ordered Hf0.5Zr0.5O2 (P-1, triclinic), hafnium-site silver, chemically ordered alloy by DD-RSH-CAM → nearest-neighbour Ag–O distance, charge state +1 1.94 Å, Ag displacement from the ideal lattice site, charge state +1 0.64 Å, nearest-neighbour Ag–O distance, charge state -1 1.92 Å, Ag displacement from the ideal lattice site, charge state -1 0.75 Å, nearest-neighbour Ag–O distance, charge state -2 2.06 Å, Ag displacement from the ideal lattice site, charge state -2 0.50 Å